Calculated properties

- Br3 Y2 [C2/m, No. 12]: r2SCAN+rVV10 Y 4d electron count per atom (filled states) 1.8, centre of gravity of the occupied Y 4d states with respect to the top of the valence band -2.40 eV, Br 4p electron count per atom (filled states) 5.3, centre of gravity of the occupied Br 4p states with respect to the top of the valence band -4.99 eV
- Y4NiSeS2 [P2/m]: DFT (r2SCAN) stiffness coefficient c44 57.1 GPa, stiffness coefficient c55 44.2 GPa, stiffness coefficient c66 45.5 GPa, stiffness coefficient c15 -12.0 GPa, stiffness coefficient c25 18.7 GPa, stiffness coefficient c35 -2.1 GPa